V3S4 [P63/m], Bi substituting for V, 1 in 12 by DFT-HSE06 (remark: doubtful: the cell isn't fully relaxed) -> substitution energy 4.92 eV
Cd$_{2}$SnO$_{4}$ [Pbam], substitutional vanadium on the Sn site, 1 out of 4 by DFT-r2SCAN -> substitution energy -1.84 eV
ordered InSe$_{0.75}$S$_{0.25}$ [P6$_{3}$mc], substitutional Bi on the Se site (site 3 of 3), 1 out of 18 by DFT (LDA) (remark: doubtful: it includes the strain energy of another functional's geometry) -> substitution energy 2.04 eV
CaAgBi [Cmc21], Mg substituting for Ag, 1 in 8 by MS1 (remark: doubtful: it includes the strain energy of another functional's geometry) -> substitution energy 0.63 eV
MnFe$_{2}$Pd$_{2}$Ni$_{7}$ [P$\bar{4}$m2], substitutional Co on the Pd site, 1 out of 8 by DFT-r2SCAN -> substitution energy 0.18 eV
kesterite Cu$_{2}$ZnGeTe$_{4}$, substitutional Cr on the Ge site, 1 out of 4 by DFT-r2SCAN -> substitution energy 0.08 eV
Cr$_{2}$AlC [R3m], substitutional Ti on the Cr site (site 2 of 2), 1 out of 14 by MACE-MPA-0 (machine-learned potential) -> substitution energy -1.39 eV
Sr$_{6}$Ga$_{5}$N [R$\bar{3}$c], substitutional Fe on the Ga site (3-fold site), 1 out of 10 by DFT-r2SCAN -> substitution energy 1.99 eV
2H-NbS$_{2}$ [P6$_{3}$/mmc], substitutional La on the Nb site, 1 out of 8 by PET-OMat-S (machine-learned potential) (remark: doubtful: it includes the strain energy of another functional's geometry) -> substitution energy 0.92 eV
Pb3O4 [Pbam], Pt substituting for Pb (site 2 of 2), 1 in 12 by MACE-MPA-0 (machine-learned potential) -> substitution energy 2.03 eV
V$_{11}$Ru [C2/m], substitutional Ti on the vanadium site (site 1 of 5), 1 out of 22 by SevenNet-l3i5 (machine-learned potential) -> substitution energy 0.19 eV
Sr$_{3}$AsClBr$_{2}$ [P4/mmm], substitutional I on the Br site, 1 out of 8 by DFT-PBEsol -> substitution energy 0.71 eV
LaZr$_{4}$Se$_{8}$ [R$\bar{3}$m], substitutional W on the Zr site (site 2 of 2), 1 out of 16 by optPBE-vdW (remark: doubtful: it includes the strain energy of another functional's geometry) -> substitution energy 3.89 eV
Mn$_{5}$Si$_{3}$ [P6$_{3}$/mcm], substitutional Ga on the Si site, 1 out of 12 by DFT-HSE06 (remark: doubtful: it includes the strain energy of another functional's geometry) -> substitution energy -25.32 eV
Pt$_{2}$Al$_{3}$ [P$\bar{3}$m1], substitutional Nb on the Al site (6-fold site), 1 out of 18 by DFT-r2SCAN -> substitution energy 2.52 eV
4H-SnS$_{2}$, substitutional Re on the Sn site, 1 out of 8 by DFT (LDA) (remark: doubtful: it includes the strain energy of another functional's geometry) -> substitution energy 0.58 eV
Na2Ga2GeSe6 [Fdd2], Al substituting for Ge, 1 in 4 by DFT-PBEsol -> substitution energy -0.48 eV
Cd$_{3}$Zn$_{4}$O$_{7}$ [Cm], substitutional Ga on the Zn site (site 1 of 4), 1 out of 12 by DFT-r2SCAN -> substitution energy -0.74 eV
Ta$_{3}$W$_{2}$Mo$_{2}$P$_{7}$ [P3m1], substitutional Ti on the W site (site 1 of 2), 1 out of 6 by mBEEF (remark: doubtful: it includes the strain energy of another functional's geometry) -> substitution energy -1.90 eV
Ta$_{2}$W$_{2}$Se$_{7}$Te [Pm], substitutional Fe on the Ta site (next to 5 Se and 1 Te), 1 out of 4 by BEEF-vdW (remark: doubtful: it includes the strain energy of another functional's geometry) -> substitution energy 1.77 eV
SrInAlGe2 [P3m1], Sn substituting for Al, 1 in 9 by DFT-PBEsol -> substitution energy 0.31 eV
ZnGeO3 [Pnma], Ga substituting for Zn, 1 in 8 by SOGGA11 (remark: doubtful) -> substitution energy 0.92 eV
MnIr$_{2}$Co [P4/mmm], substitutional Fe on the Mn site, 1 out of 8 by r2SCAN+rVV10 (remark: doubtful: the run may have ended in a false, metastable or unconverged electronic or spin state) -> substitution energy 0.52 eV
MgRu2Ge2 [I4/mmm], Mn substituting for Mg, 1 in 5 by DFT-PBEsol -> substitution energy 1.83 eV
ordered Ta$_{0.4}$Nb$_{0.6}$Ru [P2/m], substitutional Hf on the Ta site, 1 out of 6 by DFT-r2SCAN -> substitution energy -0.35 eV
CaCuO2 [P4/mmm], K substituting for Ca, 1 in 8 by TM (remark: doubtful: it includes the strain energy of another functional's geometry) -> substitution energy 4.00 eV
TiCoNiZn [F-43m], Pt substituting for Co, 1 in 8 by DFT-HSE06 (remark: doubtful: it includes the strain energy of another functional's geometry) -> substitution energy -1.65 eV
Cs$_{2}$KIrBr$_{6}$ [Fm$\bar{3}$m], substitutional As on the Ir site, 1 out of 4 by PET-OMat-S (machine-learned potential) -> substitution energy -0.97 eV
Pt2Al [Pnma], Sn substituting for Al, 1 in 8 by DFT-r2SCAN -> substitution energy 1.83 eV
Hf3TiAl8 [R3m], Nb substituting for Hf (next to 12 Al, 1 Hf and 3 Ti), 1 in 12 by DFT-PBEsol -> substitution energy 0.62 eV
Zr3Pd2Zn [P4mm], Au substituting for Pd (13-fold site), 1 in 8 by DFT (LDA) (remark: doubtful: it includes the strain energy of another functional's geometry) -> substitution energy 0.27 eV
YMn2Al2C [P4/mmm], N substituting for C, 1 in 4 by PET-OMat-S (machine-learned potential) -> substitution energy -0.72 eV